Computed values

Crystal  Space group  Case  Method  Remark  Calculated energy band gap [eV]  observed
YbHCl  P4/nmm  -  PBEsol  doubtful: two programs disagree under PBEsol  0.29  -
GeO2  C2/c  -  r2SCAN  -  3.82  GeO2 (rutile, P42/mnm): band gap 4.68 eV
Y4CN  Imma  -  r2SCAN  -  0.00  -
TaVSi  P4/nmm  -  MS1  -  0.00  -
AlGaS2Se  Cm  -  r2SCAN  -  1.51  -
Cu2P  P4/nmm  -  PBEsol  -  0.00  -
TiRhCuSn  F-43m  -  r2SCAN  doubtful: the gap is so narrow that the bands may be crossed or inverted  0.03  -
TaWN  P31m  (10-10) surface, 18.0 Å film  HSE06  -  0.00  -